Calculated properties

KNaBa2Br6 (R3) (+1.5% biaxial strain in the (0001) plane) was studied in PET-OMat-S (machine-learned potential), where its strain energy E_s equals 1.213 meV per atom and its average of the two in-plane principal stresses (tension taken as positive) equals 0.306 GPa.

Within PET-OMAD-S+D3(BJ) (machine-learned potential), GaAl3N4 (P-43m) (+1.5% biaxial strain in the (111) plane, other dimensions held) is found to have a strain energy E_s of 7.242 meV per atom and an average of the two in-plane principal stresses (tension taken as positive) of 7.107 GPa.

Within DFT (PBEsol), monoclinic Li2ThSnSe4 (P2/m) (-3% biaxial (001) strain at constant perpendicular cell length) is found to have a strain energy E_s of 13.34 meV per atom and an average of the two in-plane principal stresses (tension taken as positive) of -3.177 GPa.

rhombohedral Cs2Rb2BeAsP (R3m) (+2.25% (0001) biaxial strain) was studied in PET-OMat-S (machine-learned potential), where its strain energy E_s equals 3.538 meV per atom and its average of the two in-plane principal stresses (tension taken as positive) equals 0.590 GPa.

Within PET-OMAD-S (machine-learned potential), GeSi3 (P3m1) (-1.2% biaxial strain in the (0001) plane) is found to have a strain energy E_s of 3.560 meV per atom and an average of the two in-plane principal stresses (tension taken as positive) of -2.355 GPa.

Within r2SCAN+rVV10+SOC, orthorhombic ordered Cd0.75Zn0.25Te (Amm2) (uniaxially strained by -3% along [100]) is found to have a strain energy E_s of 4.201 meV per atom and an axial stress under uniaxial loading (tensile positive) of -1.374 GPa.

CuSn2GaO4 (C2/m) (+3% uniaxial strain along [001]) was studied in r2SCAN meta-GGA, where its strain energy E_s equals 6.376 meV per atom and its axial stress under uniaxial loading (tensile positive) equals 4.777 GPa.

Within WC, bct Si (I4/mmm) (uniaxially strained by +0.75% along [001]) is found to have a strain energy E_s of 0.597 meV per atom and an axial stress under uniaxial loading (tensile positive) of 1.182 GPa.

rhombohedral BaTiO3 (ε = +1.5% along [11-20], all other strain components zero) was studied in DFT-LDA, where its strain energy E_s equals 2.523 meV per atom and its axial stress under uniaxial loading (tensile positive) equals 4.232 GPa.

GeSi7 (P-43m) (-1.2% uniaxial strain along [111]) was studied in GFN1-xTB (tight binding), where its strain energy E_s equals 1.375 meV per atom and its axial stress under uniaxial loading (tensile positive) equals -1.648 GPa.

Within SevenNet-0 (machine-learned potential), hexagonal MnCoGe (P63/mmc) (uniaxially strained by +3% along [11-20]) is found to have a strain energy E_s of 6.158 meV per atom and an axial stress under uniaxial loading (tensile positive) of 5.297 GPa.

Within DFT (PBEsol), pyrochlore Sc2Si2O7 (Fd-3m) (-2% (111) biaxial strain) is found to have a strain energy E_s of 11.63 meV per atom and an average of the two in-plane principal stresses (tension taken as positive) of -10.53 GPa.